MgO [Fm-3m], Li on Mg's site next to Na on Mg's site, charge 0, spin 1, about C2v symmetry, nucleus: Mg with 6 O at 2.07 to 2.15 Å, 2.15 Å from the atom with the most spin, mean of 4 alike
functional: DD-PBE0 on HSE06 geometries
remark: HSE06, which gave the structure, may spread the hole too far; the isotropic part lacks core polarization
A_iso(²⁵Mg): 1.08 MHz
axial component b of the ²⁵Mg hyperfine tensor (A∥ = A_iso + 2b): -0.12 MHz